Simulation summary

Task: estimate the DFT (r2SCAN) result for interstitial N at the coincidence interface of Pnma NiSi(010) with Ta-terminated WC-type TaN(0001) (1.42 nm² of interface per solute atom, surface cell ratio 5:19, relative rotation 7.4°, residual TaN strain 3.5% / -3%) (remark: not checked against measurements; an idealized interface, with no sites tried inside the TaN; the host has moments that may be an artifact; the conductor would break within itself first).
Answer: interstitial-solute segregation energy to the TaN fracture surface from bulk NiSi (negative for favorable segregation) -4.70 eV